DFT results

Q: What does RPBE//r2SCAN+rVV10 give for the removal of one surface atom as ZrBr4(g) on rearranged configuration of clean monoclinic ZrO2(001) after Br-for-O substitution (5.6 O nm⁻², 2 Br per O) (1.07 nm² cell) (remark: not checked against measurements; a rebuilt layer, which a real surface needn't reach; an upper bound)?
A: The removal energy at the easiest site found, with any ligands taken from the surface is -0.54 eV.

Task: estimate the RPBE//r2SCAN+rVV10 result for the removal of one surface atom as SiF4(g) on HF-covered 4H-SiC(11-20) (11.2 HF per nm², starting from the bare surface) (1.07 nm² cell) (remark: not checked against measurements; a rebuilt layer, which a real surface needn't reach; an upper bound).
Answer: removal energy at the easiest site found, with any ligands taken from the surface 2.16 eV

Q: What does HSE06//r2SCAN+rVV10 give for the removal of one surface atom as TiF4(g) on tetragonal SrTiO3(001) with a TiO2 top layer, originally bare, after O-to-F substitution of 9.9 O per nm² at 2 F per replaced O (1.21 nm² cell) (remark: not checked against measurements; a rebuilt layer, which a real surface needn't reach; an upper bound; the slab may be too thin)?
A: The removal energy at the easiest site found, with any ligands taken from the surface is 2.79 eV.

Q: What does r2SCAN+rVV10 give for the removal of one surface atom as GeS(g) on S-adsorbed Ge(100) (θ = 0.8 S/nm², clean starting surface: p(2×2), buckled dimers) (1.28 nm² cell) (remark: not checked against measurements; an upper bound)?
A: The removal energy at the easiest site found, with any ligands taken from the surface is 3.44 eV.

Q: What does r2SCAN+rVV10 give for the removal of one surface atom as TiBr4(g) on TiSi2(C54)(001), rearranged from the bare surface, at 7.7 adsorbed Br per nm² (1.57 nm² cell) (remark: not checked against measurements; a rebuilt layer, which a real surface needn't reach; an upper bound)?
A: The removal energy at the easiest site found, with any ligands taken from the surface is 1.49 eV.

Q: What does r2SCAN+rVV10 give for the removal of one surface atom as PI3(g) on initially bare InP(110), after adsorbing 8.2 I per nm² (1.47 nm² cell) (remark: not checked against measurements; a rebuilt layer, which a real surface needn't reach; an upper bound)?
A: The removal energy at the easiest site found, with any ligands taken from the surface is 4.08 eV.

Task: estimate the r2SCAN+rVV10 result for the removal of one surface atom as SiO(g) on initially bare NiSi(010), in the setting Pnma, whose b is the shortest axis, after adsorbing 28.3 O per nm² (1.13 nm² cell) (remark: not checked against measurements; a rebuilt layer, which a real surface needn't reach; an upper bound; r2SCAN+rVV10's magnetism here may be an artefact; the starting surface has a lower form).
Answer: removal energy at the easiest site found, with any ligands taken from the surface 6.96 eV

Task: estimate the RPBE//r2SCAN+rVV10 result for the removal of one surface atom as AsCl3(g) on initially bare In0.5Ga0.5As(110), after adsorbing 11.0 Cl per nm² (1.46 nm² cell) (remark: not checked against measurements; a rebuilt layer, which a real surface needn't reach; an upper bound; the alloy is an ordered stand-in).
Answer: removal energy at the easiest site found, with any ligands taken from the surface 0.66 eV

Q: What does RPBE//r2SCAN+rVV10 give for the removal of one surface atom as NF3(g) on initially clean cubic TaN(100) after adsorption of 15.6 F atoms per nm² (0.77 nm² cell) (remark: not checked against measurements; a rebuilt layer, which a real surface needn't reach; an upper bound; its electronic state is in doubt; r2SCAN+rVV10's magnetism here may be an artefact; the slab may be too thin; the starting surface has a lower form)?
A: The removal energy at the easiest site found, with any ligands taken from the surface is 13.77 eV.

Task: estimate the RPBE//r2SCAN+rVV10 result for the removal of one surface atom as SiO(g) on initially adsorbate-free p(2×2) buckled-dimer Si0.5Ge0.5(100), bearing 1.6 adsorbed O atoms per nm² (1.23 nm² cell) (remark: not checked against measurements; a rebuilt layer, which a real surface needn't reach; an upper bound; one random arrangement of the alloy).
Answer: removal energy at the easiest site found, with any ligands taken from the surface 2.86 eV

Q: What does rev-vdW-DF2//r2SCAN+rVV10 give for the removal of one surface atom as AlCl3(g) on hydroxylated α-Al2O3(1-102), with 4.1 terminal OH and 4.1 bridging OH per nm², after adsorbing 3.3 HCl per nm² (1.22 nm² cell) (remark: not checked against measurements; an upper bound; the starting surface has a lower form)?
A: The removal energy at the easiest site found, with any ligands taken from the surface is 5.50 eV.

Q: What does rev-vdW-DF2//r2SCAN+rVV10 give for the removal of one surface atom as GaO(g) on O/GaAs(110) with 4.4 O atoms nm⁻² adsorbed on the originally clean surface (1.35 nm² cell) (remark: not checked against measurements; a rebuilt layer, which a real surface needn't reach; an upper bound)?
A: The removal energy at the easiest site found, with any ligands taken from the surface is 5.79 eV.

Task: estimate the r2SCAN+rVV10 result for the removal of one surface atom as RhCl3(g) on initially bare Rh(111), after adsorbing 8.0 Cl per nm² (0.75 nm² cell) (remark: not checked against measurements; an upper bound; r2SCAN+rVV10's magnetism here may be an artefact).
Answer: removal energy at the easiest site found, with any ligands taken from the surface 5.81 eV

Q: What does RPBE//r2SCAN+rVV10 give for the removal of one surface atom as GeBr4(g) on Br-substituted rutile GeO2(110) (initially bare, 2.8 O/nm² replaced, 2 Br per O) (1.07 nm² cell) (remark: not checked against measurements; an upper bound; sensitive to the slab's thickness)?
A: The removal energy at the easiest site found, with any ligands taken from the surface is -1.40 eV.

Q: What does RPBE//r2SCAN+rVV10 give for the removal of one surface atom as H2O(g) on fluorinated anatase TiO2(101), with 5.2 terminal F and 5.2 bridging F per nm², after adsorbing 3.4 HF per nm² (1.16 nm² cell) (remark: not checked against measurements; a rebuilt layer, which a real surface needn't reach; an upper bound)?
A: The removal energy at the easiest site found, with any ligands taken from the surface is 0.45 eV.

Task: estimate the RPBE//r2SCAN+rVV10 result for the removal of one surface atom as NH3(g) on AlN(10-10), with one NH2 on each top Al and one H on each top N, after adsorbing 2.2 HF per nm² (0.93 nm² cell) (remark: not checked against measurements; an upper bound).
Answer: removal energy at the easiest site found, with any ligands taken from the surface 0.07 eV